DFT results

r2SCAN, intrinsic part, bands filled at 300 K run on SbTh in Fm-3m finished: spin Hall conductivity in r2SCAN with the spin along its own flow = 0 ħ/e S/cm, spin Hall conductivity in r2SCAN = -185 ħ/e S/cm
Boltzmann equation in r2SCAN run on Al4GeO8 in C2/m finished: share of the lattice thermal conductivity that is tunnelling between modes at 300 K by the Boltzmann equation in r2SCAN = 1.81 %, ratio of the best direction's lattice thermal conductivity to the worst's at 300 K by the Boltzmann equation in r2SCAN = 2.54, lattice thermal conductivity in r2SCAN at 300 K in the worst direction = 16.2 W/(m K), mean width of the phonons, as a share of their frequency, at 300 K by the Boltzmann equation in r2SCAN = 0.83 %, mean lattice thermal conductivity at 300 K by the Boltzmann equation in r2SCAN = 26.89 W/(m K)
r2SCAN+rVV10 run on CuGaGe2N4 in I-4 finished: volume = 11 Å³/atom
r2SCAN+U run on Ag2NiO4Sn in P2/m finished: formation energy = -1.2 eV/atom
HSE06 with spin-orbit coupling where it matters, at 300 K run on BeP2 in P2_1/c, carriers: holes finished: density-of-states mass of the holes in HSE06 = 1.24 mₑ
DFT (r2SCAN) run on BaCa2Zn4ON4 in R-3m, (01-18) surface finished: surface energy = 0.7 J/m2
DFT (r2SCAN) run on AlN2Ti3 in P6_3/mmc finished: width of the hyperbolic range of photon energy = 0.00 eV, chroma C* = 1, lightness L* = 80, redness a* = 1, yellowness b* = 0.0, least plasma energy over polarisations = 2.45 eV
DFT (r2SCAN) run on CaLaCoN2 in Pnma finished: shear modulus = 53 GPa, Young's modulus = 134 GPa
r2SCAN, with independent particles run on AsBr2Y2 in P6_3/mmc finished: film's extinction coefficient k at 193 nm = 1.38, film's refractive index n at 193 nm = 2.10
r2SCAN+rVV10 run on As3Ca2GaInPt in P3m1, (01-11) face finished: surface energy = 0.8 J/m2
r2SCAN+U run on CuLiO2 in Fd-3m finished: formation energy = -1.2 eV/atom
DFT (r2SCAN) run on orthorhombic GeMgN2 finished: formation energy = -0.7 eV/atom
DFT (r2SCAN) run on ordered W0.5Mo0.5C in P-6m2 finished: density = 12.15 g/cm³, energy above competing phases = 2 meV/atom, cohesive energy = 7.37 eV/atom, states at Fermi level = 0.17 per eV per atom
DFT (r2SCAN) run on HfMgO6Te in P4_2nm, (110) face finished: ionization energy = 7.7 eV
r2SCAN+rVV10 run on Al7CoO48W8Y8 in P1, (-111) face, no spin finished: surface energy = 1.7 J/m2
DFT (r2SCAN) run on Al2BiO9Y3 in P2_1/c finished: formation energy = -3.3 eV/atom